Simulation summary

Calculations on As incorporated on the S sublattice in a sheet of Cu₂WS₄ (doped with 12.5% arsenic) with PBEsol (remark: doubtful) yield an electron affinity (EA) of 5.38 eV.
With PBEsol, we obtain for ε-FeSi-type NiSi a density of states within about 0.2 eV of the Fermi energy of 0.327 states/eV per atom.